Computed values

| Compound | Case | Method | Remark | Result |
|---|---|---|---|---|
| t-ZrO2 (110) slab in vacuum (P42/nmc, 6 cation layers) | indexed on a 3.6 × 3.6 × 5.2 Å cell, with 2 HCl taken up on each face per 26 Å² cell | r2SCAN+rVV10 | not checked against measurements; it may have no barrier to the lower form; only metastable | effective coordination number in cation layer 1 (counted from the surface, mean of both faces) 6.4; effective coordination number in cation layer 2 (counted from the surface, mean of both faces) 6.9; effective coordination number in cation layer 3 (counted from the surface, mean of both faces) 6.6 |
| vacuum-separated Hf0.5Zr0.5O2 (100) slab containing 6 cation planes and constructed from the non-centrosymmetric orthorhombic structure (space group Pca2_1) | polar axis c, Hf and Zr in alternate planes, at +1.5% biaxial strain, bare | r2SCAN+rVV10 | not checked against measurements; it may have no barrier to the lower form; only metastable | effective coordination number in cation layer 1 (counted from the polarization's positive face) 4.8; effective coordination number in cation layer 2 (counted from the polarization's positive face) 6.0; effective coordination number in cation layer 3 (counted from the polarization's positive face) 6.4; effective coordination number in cation layer 4 (counted from the polarization's positive face) 6.4; effective coordination number in cation layer 5 (counted from the polarization's positive face) 6.1; effective coordination number in cation layer 6 (counted from the polarization's positive face) 4.8 |
| substrate-free ultrathin HfO2 film (polar orthorhombic Pmn21 parent phase, (110) orientation, 3 cation layers) | indexed on a 3.4 × 5.1 × 3.8 Å cell, bare | r2SCAN+rVV10 | not checked against measurements | effective coordination number in cation layer 1 (counted from the surface, mean of both faces) 5.7; effective coordination number in cation layer 2 (counted from the surface, mean of both faces) 6.8 |